First-principles data

Crystal, System, Theory, Remark, Isotropic component of the aluminum-27 hyperfine interaction [MHz], ²⁷Al anisotropic hyperfine constant b (A∥ = a + 2b) [MHz]
wurtzite AlN, "Ca replacing Al, charge 0, spin 1/2, about Cs symmetry, nucleus: Al with 4 N at 1.86 to 1.90 Å, 1.9 Å from the atom with the most spin, mean of 2 alike", DD-PBE0 on HSE06 geometries, the isotropic part lacks core polarization, -27.6, 0.84